First-principles data

According to HSE06 with spin–orbit coupling, n-type carriers in gallium telluride Ga2Te3 in Imm2 has a maximum PF/τ at 300 K with a Seebeck coefficient of at least 100 μV/K in magnitude of 14 ×10¹⁰ W/(m K² s) and a maximum PF/τ at 600 K with a Seebeck coefficient of at least 100 μV/K in magnitude of 50 ×10¹⁰ W/(m K² s). According to HSE06 with spin–orbit coupling, holes in the valence band of Mg4N12P6Se in I-43m has a (S²σ/τ)_max at T = 300 K of 9.9 ×10¹⁰ W/(m K² s), a (S²σ/τ)_max at T = 600 K of 17 ×10¹⁰ W/(m K² s) and a (S²σ/τ)_max at T = 900 K of 18 ×10¹⁰ W/(m K² s). At the r2SCAN with spin–orbit coupling level, n-type carriers in cryolite-type AlH6Na3 shows a (S²σ/τ)_max at T = 300 K of 2.7 ×10¹⁰ W/(m K² s), a (S²σ/τ)_max at T = 600 K of 11 ×10¹⁰ W/(m K² s) and a (S²σ/τ)_max at T = 900 K of 27 ×10¹⁰ W/(m K² s). According to r2SCAN with spin–orbit coupling, n-type carriers in cuprite-type Ag2O (remark: The undoped crystal's own electrons and holes change the coefficient by 10 μV/K or more up to 10¹⁹ per cm³ at 300 K, up to 10¹⁹ at 600 K and up to 10²⁰ at 900 K, and the second set's often at heavier doping and lower temperature too. Those values hang on the gap, and on giving electrons and holes the same relaxation time. r2SCAN usually makes a gap too narrow. HSE06 gives these bands a gap of 0.99 eV) has a (S²σ/τ)_max at T = 300 K of 3.0 ×10¹⁰ W/(m K² s), a (S²σ/τ)_max at T = 600 K of 8.1 ×10¹⁰ W/(m K² s) and a (S²σ/τ)_max at T = 900 K of 14 ×10¹⁰ W/(m K² s).